{"compound": "C22H16CuN10O6", "space_group": "#2", "method": "r²SCAN+rVV10 shifted to the HSE06 gap", "n∞": 1.84, "electronic dielectric constant": 3.40, "RI at 589 nm": 1.90, "birefringence in the long-wavelength limit": 0.461, "Δn(589 nm)": 0.526, "reciprocal dispersive power": 19}
{"compound": "La4P3Te", "space_group": "#194", "method": "r²SCAN+rVV10", "ħω_p [eV]": 2.46, "RMS Fermi velocity [×10⁵ m/s]": 5.26, "ρ0λ product [×10⁻¹⁶ Ω m²]": 44.5, "lowest Drude plasma frequency [eV]": 0.80, "maximum plasma frequency [eV]": 2.96, "figure of merit ρλ along the optimal transport axis [×10⁻¹⁶ Ω m²]": 31.5}